DFT results

tetragonal AlFeW9 (No. 129); r2SCAN; maximum local magnetic moment: 2.12 μB; magnetization: 0.00 T; magnitude of the spin polarisation of the Fermi-level density of states: 0.00 %; energy of the lowest non-ferromagnetic order relative to the ferromagnetic state: -80 meV per magnetic atom
tetragonal Sn2Co3Zr2 (No. 115); r2SCAN (remark: the magnetic order is undecided); maximum local magnetic moment: 1.48 μB; magnetization: 0.00 T; magnitude of the spin polarisation of the Fermi-level density of states: 0.00 %; energy of the lowest non-ferromagnetic order relative to the ferromagnetic state: -1 meV per magnetic atom
tetragonal Fe3Sc2Si5 (No. 128); r2SCAN (remark: the magnetic order is undecided); maximum local magnetic moment: 0.43 μB; magnetization: 0.00 T; magnitude of the spin polarisation of the Fermi-level density of states: 0.00 %; energy of the lowest non-ferromagnetic order relative to the ferromagnetic state: -4 meV per magnetic atom
monoclinic TiCuSe2 (No. 6); optB86b-vdW; maximum local magnetic moment: 0.74 μB; magnetization: 0.15 T; magnitude of the spin polarisation of the Fermi-level density of states: 48 %